Simulation summary

At the the Bethe-Salpeter equation for an X-ray absorption spectrum (on r2SCAN's bands) level, BF6P (P213) (element: P) shows a BSE-calculated cross-section σ at the first peak of the phosphorus K-edge NEXAFS spectrum of 1.28 Mb. According to the Bethe-Salpeter equation for an X-ray absorption spectrum (on r2SCAN's bands), CuAu-ordered GaAs0.5P0.5 has a BSE-calculated cross-section σ at the first peak of the phosphorus K-edge NEXAFS spectrum of 0.33 Mb. At the the Bethe-Salpeter equation for an X-ray absorption spectrum (on r2SCAN's bands) level, PHF4 (Pnma) shows a BSE-calculated cross-section σ at the first peak of the phosphorus K-edge NEXAFS spectrum of 0.58 Mb. At the the Bethe-Salpeter equation for an X-ray absorption spectrum (on r2SCAN's bands) level, SiPOF5 (Cm) shows a BSE-calculated cross-section σ at the first peak of the phosphorus K-edge NEXAFS spectrum of 1.15 Mb.